At the ωB97X-D3(BJ) level, the gas-phase abstraction Mo((CH3)3CN)2(N(CH3)2)2 + OH → Mo((CH3)3CN)2(CH3NCH2)(N(CH3)2) + H2O shows an entropy change of the reaction at 298 K and 1 bar of 14.7 J/(mol K) and a ΣZPE(products) − ΣZPE(reactants) of -3.6 kJ/mol.

At the r2SCAN+rVV10 level, a capacitor at V = 0 (film: wurtzite Zn0.67Mg0.33O (0001), both electrodes: VN (111) with N termination) (t_FE = 8 cation layers, ordered alloy (minority-cation zigzag chains), B1-VN strained to match the FE, single domain, abrupt electrode/FE interfaces) (remark: the same calculation in HSE06 missed its lab check; an electrode reconstructed) shows an electron injection barrier at the electrode from which the polarization points away of 0.34 eV, an electron Schottky barrier height with polarization pointing toward the interface of 0.84 eV, a hole Schottky barrier height with polarization pointing away from the interface of 1.80 eV and a hole barrier height for polarization directed toward the interface of 1.31 eV.